First-principles data

RuYSi (space group #129), on the lattice of YFeSi by OFR2 -> DOS near EF (about ±0.2 eV) 0.733 states/eV per atom
PdNb6Mo (space group #139) by TM -> DOS near EF (about ±0.2 eV) 0.768 states/eV per atom
VTi2Si2Ge (space group #65) by DFT-HSE06 -> DOS near EF (about ±0.2 eV) 0.389 states/eV per atom
Zn4LiAu2 (space group #166) by DFT-PBEsol -> DOS near EF (about ±0.2 eV) 0.280 states/eV per atom, isotropic shear modulus μ (Hill approximation) 18.22 GPa, VRH Young's modulus 51.40 GPa, C11 144.6 GPa, C12 94.63 GPa, C13 64.25 GPa
AuV (space group #129), on the lattice of TiAu by N12 -> DOS near EF (about ±0.2 eV) 1.186 states/eV per atom, mean magnitude of the group velocity on the Fermi surface 2.374 10⁵ m/s, spin polarisation near the Fermi level 5.79 %, largest local spin magnetic moment μ_spin 0.456 μB
Ta3Si (space group #221) by DFT-HSE06 -> DOS near EF (about ±0.2 eV) 0.652 states/eV per atom, mean magnitude of the group velocity on the Fermi surface 4.127 10⁵ m/s
Al4Nb2La (space group #139) by DFT-PBEsol -> DOS near EF (about ±0.2 eV) 0.812 states/eV per atom, isotropic shear modulus μ (Hill approximation) 57.63 GPa, VRH Young's modulus 146.7 GPa, C11 191.6 GPa, C12 78.82 GPa, C13 70.18 GPa
NbW2HfSi4 (space group #6) by TM -> DOS near EF (about ±0.2 eV) 0.408 states/eV per atom